DFT results

Crystal; Space group; System; Functional; Result
TiVFe4Si2; R-3m; double counting: fixed, bands: r2scan, kelvin: 600; r2SCAN+DMFT at 600 K with a fixed double counting; relative change in resistivity for a tenfold reduction in the assumed scattering rate 68 %
MnFeSi2; P21; double counting: fixed, bands: pbesol, kelvin: 600; PBEsol+DMFT at 600 K with a fixed double counting; "relative change in resistivity for a tenfold reduction in the assumed scattering rate 22 %; thermoelectric power factor S²σ of the paramagnetic phase at 600 K from DMFT 0.8 μW/(cm K²); electronic contribution to the thermal conductivity of the paramagnetic phase at 600 K (DMFT) 6.4 W/(m K)"